Computed values

## O vacancy with added N near the amorphous Al2O3/amorphous InGaZn4O7 interface, depth in a-InGaZn4O7 = 2.2 Å, relative to interface 1
HSE results
remark: one site in one model; shallow levels aren't counted; the defect moves or rebonds away from this site; includes a wider rearrangement of the stack; a more oxidized form may be more stable
stable charge state at the VBM of amorphous InGaZn4O7: 5 e